{"formula": "quartz-type BPO4", "sg": "P3121", "case": "+3% biaxial strain in the (0001) plane, other dimensions held", "xc": "GGA-PBEsol", "E_strained − E_unstrained [meV/atom]": 8.327, "⟨σ_∥⟩ (tension positive) [GPa]": 4.963}
{"formula": "CInN2Ti2", "sg": "Cm", "case": "uniaxial [100] strain of +2%", "xc": "GGA-PBE", "E_strained − E_unstrained [meV/atom]": 1.462, "uniaxial stress (tension positive) [GPa]": 2.181}
{"formula": "ordered Ge0.75Si0.25O2", "sg": "C2/m", "case": "[100] axis strained by +2.25%, remaining dimensions unchanged", "xc": "rigid-ion Morse (force field)", "E_strained − E_unstrained [meV/atom]": 6.067, "uniaxial stress (tension positive) [GPa]": 9.136}
{"formula": "alpha-P2W", "case": "-0.5% (001) biaxial strain", "xc": "PET-OMat-S (machine-learned potential)", "E_strained − E_unstrained [meV/atom]": 0.642, "⟨σ_∥⟩ (tension positive) [GPa]": -1.405}
{"formula": "HgZnS2", "sg": "Cm", "case": "-1.5% biaxial strain in the (010) plane", "xc": "SevenNet-l3i5 (machine-learned potential)", "E_strained − E_unstrained [meV/atom]": 2.767, "⟨σ_∥⟩ (tension positive) [GPa]": -1.246}
{"formula": "ordered Mg0.5Zn0.5O", "sg": "Pmmn", "case": "-1% (010) biaxial strain", "xc": "rigid-ion Morse (force field)", "E_strained − E_unstrained [meV/atom]": 2.078, "⟨σ_∥⟩ (tension positive) [GPa]": -3.667}
{"formula": "wurtzite CdSe", "sg": "P63mc", "case": "uniaxial [0001] strain of +1%", "xc": "bond-order (force field)", "E_strained − E_unstrained [meV/atom]": 0.580, "uniaxial stress (tension positive) [GPa]": 0.679}
{"formula": "Cs2S3", "sg": "Cmc21", "case": "+1% biaxial strain in the (010) plane", "xc": "GGA-PBEsol", "E_strained − E_unstrained [meV/atom]": 0.130, "⟨σ_∥⟩ (tension positive) [GPa]": 0.153}
{"formula": "CoSiV", "sg": "F-43m", "case": "-3% (001) biaxial strain", "xc": "SevenNet-l3i5 (machine-learned potential)", "E_strained − E_unstrained [meV/atom]": 12.22, "⟨σ_∥⟩ (tension positive) [GPa]": -4.540}
{"formula": "AlAs3Ga2", "sg": "Imm2", "case": "+1.5% (001) biaxial strain", "xc": "GFN1-xTB (tight binding)", "E_strained − E_unstrained [meV/atom]": 2.531, "⟨σ_∥⟩ (tension positive) [GPa]": 1.129}
{"formula": "anti-NiAs-type NNb", "case": "uniaxial [0001] strain of +3%", "xc": "MACE-MPA-0 (machine-learned potential)", "E_strained − E_unstrained [meV/atom]": 13.04, "uniaxial stress (tension positive) [GPa]": 12.97}
{"formula": "wurtzite BP", "case": "uniaxial [11-20] strain of +3%", "xc": "MACE-MPA-0 (machine-learned potential)", "E_strained − E_unstrained [meV/atom]": 8.366, "uniaxial stress (tension positive) [GPa]": 7.457}